Within PBEsol, RbLi2PSe4 (#121) is found to have a hole mass (harmonic mean over directions) of 1.809 m_e, a shear modulus (Hill average) of 12.48 GPa, a Young's modulus (Hill average) of 32.26 GPa, an elastic constant C11 of 47.42 GPa, an elastic constant C12 of 26.21 GPa and an elastic constant C13 of 15.65 GPa.
Within r2SCAN, GaB$_{3}$As$_{2}$PSb (Cm) (remark: doubtful: the gap is so narrow that the bands may be inverted) is found to have a hole mass (harmonic mean over directions) of 0.532 m_e.
CdCaSi$_{2}$N$_{4}$ (I$\bar{4}$) was studied in r2SCAN+D4, where its hole mass (harmonic mean over directions) equals 1.235 m_e.
ZnHgMg$_{2}$S$_{4}$ (P$\bar{4}$m2) was studied in PBEsol, where its hole mass (harmonic mean over directions) equals 0.493 m_e, its shear modulus (Hill average) equals 19.67 GPa, its Young's modulus (Hill average) equals 53.42 GPa, its elastic constant C11 equals 97.07 GPa and its elastic constant C12 equals 36.86 GPa.
KHI$_{2}$ (I4/mcm) was studied in r2SCAN, where its hole mass (harmonic mean over directions) equals 0.792 m_e.
Zn$_{3}$SnSe$_{4}$ (R3m) was studied in PBEsol, where its hole mass (harmonic mean over directions) equals 0.451 m_e.
CdAg$_{2}$SiSe$_{2}$Te$_{2}$ (C2) was studied in mBJ, where its hole mass (harmonic mean over directions) equals 1.048 m_e.
Within N12, Ga$_{3}$AlBa$_{2}$Te$_{8}$ (P$\bar{4}$2m) is found to have a hole mass (harmonic mean over directions) of 0.309 m_e, a highest zone-centre vibration of the computed cell of 318.5 cm⁻¹ and an energy of mixing from BaAl2Te4 and BaGa2Te4 in the P4/nbm structure of 1.922 meV/atom.
Within TASK, LiCaCO3F (P-6m2) (remark: doubtful) is found to have a hole mass (harmonic mean over directions) of 1.599 m_e.
In$_{3}$Sc$_{2}$YS$_{6}$ (C2/m) was studied in mTASK, where its hole mass (harmonic mean over directions) equals 0.318 m_e.
HfZrN2O (I4mm) was studied in LDA (remark: doubtful), where its hole mass (harmonic mean over directions) equals 0.566 m_e.
Within MN15-L, Ta$_{3}$NaK$_{2}$O$_{9}$ (P$\bar{3}$m1) (remark: doubtful) is found to have a hole mass (harmonic mean over directions) of 1.457 m_e.